Calculated properties

| crystal | space group | system | theory | E<sub>surf</sub> [J/m^2] |
|---|---|---|---|---|
| ZrNb3Mn8 | Cm | (201) surface | r2SCAN meta-GGA | 2.26 |
| tetragonal Fe<sub>4</sub>NiPt<sub>2</sub>(107) slab | I4/mmm | - | r2SCAN meta-GGA | 1.88 |